{"compound": "diamond (C)", "system": "S_C–N_C complex, charge +2, spin 1/2, about C3v symmetry, nucleus: C with 4 C at 1.53 to 1.55 Å, 3.17 Å from the atom with the most spin, mean of 6 alike", "method": "DD-PBE0 on HSE06 geometries", "isotropic ¹³C hyperfine coupling constant [MHz]": 6.76, "anisotropic ¹³C HFC A_aniso (A∥ = A_iso + 2A_aniso) [MHz]": 0.83, "spin-up minus spin-down electron count in the atom's Voronoi cell [electrons]": 0.005}
{"compound": "4H-SiC", "system": "Mg_Si–Al_Si complex, 4H polytype, charge -1, spin 1, on the hexagonal site of Si and the quasi-cubic site of Si, about Cs symmetry, nucleus: C with 3 Si at 1.85 to 1.86 Å and 1 Al at 1.99 Å, 3.01 Å from the atom with the most spin", "method": "HSE06 hybrid DFT", "isotropic ¹³C hyperfine coupling constant [MHz]": 9.33, "anisotropic ¹³C HFC A_aniso (A∥ = A_iso + 2A_aniso) [MHz]": 3.59, "spin-up minus spin-down electron count in the atom's Voronoi cell [electrons]": 0.068, "net s-electron spin within the atom's projector augmented-wave sphere [electrons]": 0.004, "PAW-sphere p spin population of the atom [electrons]": 0.039}